According to WC, SnGe6Si [R3m] (+1% biaxial strain in the (11-20) plane) has a DOS within ~0.2 eV of EF of 0.036 states/eV per atom, an energy relative to the unstrained structure of 2.204 meV per atom and a mean in-plane stress σ∥ (positive = tensile) of 1.341 GPa.

According to PW91, TiTaCSi [R3m] (at 6 GPa) has a DOS within ~0.2 eV of EF of 0.572 states/eV per atom and an average vF of 4.458 10⁵ m/s.

At the r2SCAN meta-GGA level, rhombohedral NaMoO₂ [R3̄m] shows a DOS within ~0.2 eV of EF of 0.261 states/eV per atom and an average vF of 6.703 10⁵ m/s.

According to DFT (PBE), hexagonal CuNi₃In₂ [P6̄m2] (-0.5% equibiaxial strain in (0001)) has a DOS within ~0.2 eV of EF of 0.507 states/eV per atom.

At the DFT (PBEsol) level, hexagonal Mg₂PtPb [P6₃/mmc] shows a DOS within ~0.2 eV of EF of 0.198 states/eV per atom.

At the DFT (PBEsol) level, orthorhombic TiNb [Pmm2] shows a DOS within ~0.2 eV of EF of 1.375 states/eV per atom.

According to PW91, hexagonal MoSiC₂ [P6₃mc] (+2% (0001) biaxial strain, out-of-plane dimension fixed) (remark: doubtful: the average over energy may be far from the value at the Fermi level itself, and can even change the other way) has a DOS within ~0.2 eV of EF of 0.353 states/eV per atom.

At the optB86b-vdW level, trigonal NbWS₃Se [P3m1] (uniaxially strained by +1% along [112̄0]) shows a DOS within ~0.2 eV of EF of 0.453 states/eV per atom.

At the DFT (PBE) level, orthorhombic Ni₂GeSi [Pmc2₁] shows a DOS within ~0.2 eV of EF of 0.282 states/eV per atom.

At the DFT (PBE) level, hexagonal tantalum nitride [P6₃/mmc] (-1% equibiaxial strain in (112̄0)) shows a DOS within ~0.2 eV of EF of 0.168 states/eV per atom, an average vF of 4.346 10⁵ m/s, an energy relative to the unstrained structure of 4.581 meV per atom and a mean in-plane stress σ∥ (positive = tensile) of -6.959 GPa.

At the DFT (PBEsol) level, MnP-type FeP [Pnma] (-1% biaxial strain in the (010) plane) (remark: doubtful) shows a DOS within ~0.2 eV of EF of 0.303 states/eV per atom.

At the PW91 level, a free-standing 2D crystal of tungsten ditelluride (biaxial strain ε∥ = -1.5%) shows a DOS within ~0.2 eV of EF of 0.184 states/eV per atom.

According to DFT-LDA, AlTiCN [P4/mmm] has a DOS within ~0.2 eV of EF of 0.064 states/eV per atom.

At the DFT-LDA level, alpha-manganese telluride [P6₃/mmc] (remark: doubtful) shows a DOS within ~0.2 eV of EF of 0.706 states/eV per atom.

According to DFT (PBE), AlCu [P4/nmm] (on the lattice of NiCu) has a DOS within ~0.2 eV of EF of 0.338 states/eV per atom, an average vF of 8.377 10⁵ m/s, a ħω_p (directional average) of 8.505 eV, an ωp (basal plane) of 9.065 eV, a free-carrier plasma energy in the c direction of 7.259 eV and a (ρλ)_avg over directions of 6.911 10⁻¹⁶ Ω m².

According to r2SCAN meta-GGA, hexagonal Ru₂B₃ [P6₃/mmc] (+0.5% equibiaxial strain in (0001)) has a DOS within ~0.2 eV of EF of 0.193 states/eV per atom, an energy relative to the unstrained structure of 0.960 meV per atom and a mean in-plane stress σ∥ (positive = tensile) of 3.049 GPa.

According to DFT-LDA, orthorhombic CuAl₇ [Pmmm] has a DOS within ~0.2 eV of EF of 0.392 states/eV per atom.

According to DFT (PBEsol), tetragonal Cd₂SO [P4/mmm] (+1% (110) biaxial strain, out-of-plane dimension fixed) has a DOS within ~0.2 eV of EF of 0.015 states/eV per atom, an energy relative to the unstrained structure of 2.343 meV per atom and a mean in-plane stress σ∥ (positive = tensile) of 2.231 GPa.

At the vdW-DF level, orthorhombic Sn₂Si₃CGe₄ [Imm2] (+2% (001) biaxial strain, out-of-plane dimension fixed) shows a DOS within ~0.2 eV of EF of 0.117 states/eV per atom, an energy relative to the unstrained structure of 7.829 meV per atom and a mean in-plane stress σ∥ (positive = tensile) of 2.523 GPa.

According to DFT (PBEsol), La2Bi [I4/mmm] (+1.5% biaxial strain in the (001) plane) has a DOS within ~0.2 eV of EF of 1.387 states/eV per atom, an energy relative to the unstrained structure of 3.785 meV per atom and a mean in-plane stress σ∥ (positive = tensile) of 1.349 GPa.

According to DFT (PBEsol), Hf3TiC4 [Pm-3m] has a DOS within ~0.2 eV of EF of 0.134 states/eV per atom, an arithmetic mean of the Voigt and Reuss shear moduli of 190.0 GPa, a modulus of elasticity (Hill average) of 456.4 GPa, an elastic constant C11 of 545.1 GPa, an elastic constant C12 of 109.2 GPa and an elastic constant C44 of 173.4 GPa.

According to DFT (PBEsol), zinc-blende vanadium nitride has a DOS within ~0.2 eV of EF of 1.045 states/eV per atom, an average vF of 2.413 10⁵ m/s and an energy relative to the rock-salt phase of 205.4 meV per atom.

At the DFT (PBE) level, orthorhombic LaTiNSe₂ [I2₁2₁2₁] (remark: doubtful) shows a DOS within ~0.2 eV of EF of 0.213 states/eV per atom.

At the DFT-LDA level, NbMoN2 [P-3m1] (+1.6% biaxial strain in the (0001) plane) shows a DOS within ~0.2 eV of EF of 0.417 states/eV per atom and an average vF of 5.611 10⁵ m/s.

According to PBE+D3(BJ), Pt3SSe5 [P3m1] (+1.5% biaxial strain in the (0001) plane) has a DOS within ~0.2 eV of EF of 0.225 states/eV per atom, an energy relative to the unstrained structure of 4.987 meV per atom and a mean in-plane stress σ∥ (positive = tensile) of 2.854 GPa.

At the DFT (PBEsol) level, orthorhombic La₂ZnPbSi₂ [Imm2] (at the lattice parameters of La₂HgPbSi₂) shows a DOS within ~0.2 eV of EF of 0.422 states/eV per atom.

At the DFT-LDA level, ZrMoSe3Te [P3m1] (-0.8% biaxial strain in the (0001) plane) shows a DOS within ~0.2 eV of EF of 0.436 states/eV per atom.

According to DFT (PBEsol), rhombohedral Y₂NiAlO₆ [R3̄] (+1% equibiaxial strain in (0001)) has a DOS within ~0.2 eV of EF of 0.342 states/eV per atom, a spin polarisation of the electronic states near the Fermi level of 100 %, a largest on-site spin moment of 0.746 μB, an energy relative to the unstrained structure of 2.448 meV per atom and a mean in-plane stress σ∥ (positive = tensile) of 4.085 GPa.

At the DFT (PBEsol) level, orthorhombic iron tetraboride [Pnnm] (+1.5% equibiaxial strain in (010)) shows a DOS within ~0.2 eV of EF of 0.316 states/eV per atom, an energy relative to the unstrained structure of 5.394 meV per atom and a mean in-plane stress σ∥ (positive = tensile) of 8.097 GPa.

According to DFT (PBE), hexagonal Co₄InTl [P6̄m2] has a DOS within ~0.2 eV of EF of 1.763 states/eV per atom, a spin polarisation of the electronic states near the Fermi level of -67.90 % and a largest on-site spin moment of 1.470 μB.

According to optB88-vdW, orthorhombic Ni₃Cu₃Sn₂ [Amm2] (+0.75% equibiaxial strain in (001)) has a DOS within ~0.2 eV of EF of 0.518 states/eV per atom.

At the DFT (PBEsol) level, monoclinic Ta₃NbC₄ [C2/m] (+3% equibiaxial strain in (001)) shows a DOS within ~0.2 eV of EF of 0.347 states/eV per atom, an energy relative to the unstrained structure of 41.18 meV per atom and a mean in-plane stress σ∥ (positive = tensile) of 19.12 GPa.